Calculated properties

Crystal & Space group & Case & Theory & Remark & Result \\
\hline
CdIn2S4 & Fd-3m & (100) surface, ending in half a plane of Cd over 2 S, from the bulk band edges & r²SCAN & - & ionization potential 6.41 eV \\
(LuxBi1−x)2Sn2O7 (x = 0.25) & #227 & configurationally random alloy & r²SCAN & The cell didn't keep the structure that is given, since the atoms of one kind of site moved 0.31 Å together, so its values are those of a distorted form & energy of formation -1.92 eV per atom \\
KTlO & #12 & (31-1) facet, top layer KTlO, then KTlO & r²SCAN & - & outer atoms move out from slab middle (O) -0.18 Å; outer atoms move out from slab middle (K) 0.12 Å; outer atoms move out from slab middle (Tl) 0.16 Å \\
Sr4(CN2)N2 & #62 & (001) facet, top layer Sr, then Sr and N & r²SCAN & - & outer atoms move out from slab middle (Sr) -0.04 Å \\
IrPS & #198 & Cl at the S position (ClS) & HSE & - & transition level above valence band (+1/0) 2.23 eV; transition level below conduction band (+1/0) 0.48 eV \\
LaRh2Si2N & #139 & (103) facet, top layer Rh, then Si & r²SCAN & - & work function 3.96 eV \\
BaCaZnP2 & #36 & missing Ba atom (VBa), at the chemical potential limit most favorable to the defect & r2SCAN+rVV10 with HSE06 band edges & further charges may be stable & formation energy with Fermi level in mid gap 1.59 eV \\
Sc3RuSi3 & #62 & neutral missing Sc atom (VSc), Sc-rich chemical potential, lattice site 4c, frac. coords. [0.1, 0.25, 0.42] & r²SCAN & - & unrelaxed formation energy 3.82 eV; change of net moment 0.0 μB \\
α-quartz GeO2 & #152 & oxygen divacancy (VO–VO) & r²SCAN & v_O–v_O(+2) may not be converged & transition level above valence band (+2/0) 1.85 eV \\
Ti2NbTe6 & #12 & - & r2SCAN+rVV10 & - & layer thickness between outermost nuclei 3.56 Å; layer strain when freed 0.0 %; layer spacing in the crystal 6.96 Å; shortest contact between layers 4.01 Å \\
K3HoV2O8 & #164 & (01-12) facet, top layer O, then KO & r²SCAN & - & outer atoms move out from slab middle (O) -0.04 Å \\
CrThS3 & #62 & (010) facet, top layer a half-occupied layer of Cr, then S & r²SCAN & - & tensile surface stress averaged over directions -0.7 N/m \\
monoclinic ZrO2 & - & N-Ge pair (NO–GeZr) & HSE & the host may rearrange around Ge_Zr–N_O(+7); Ge_Zr–N_O(+7) may not be converged; Ge_Zr–N_O(+5) has rearranged away from the named sites & transition level above valence band (+7/+5) 0.40 eV; transition level below conduction band (+7/+5) 4.81 eV \\
YCr0.25Mn0.75O3 & Pnma & random alloy & HSE & - & calculated band gap 1.91 eV \\
Li2MgBr4 & #65 & Eu at the Li position (EuLi) & r2SCAN with HSE06 band edges & - & emission width at 300 K (electron capture at charge +2) 0.40 eV \\
TeO2 & P-1 & (100) surface, ending in TeO over O, from the bulk band edges & r2SCAN+rVV10 & - & ionization potential 5.88 eV \\